1. single Na adatom on bare α-quartz SiO2(0001), closed by siloxane bridges: r2SCAN+rVV10 shortest adatom–O bond length at the global-minimum site 2.57 Å, perpendicular height over the clean surface's highest atom, in the most favorable site 1.76 Å, q_Bader at the most stable adsorption site 0.34 e, absolute Hirshfeld spin moment of the adatom at its most stable site 0.60 μB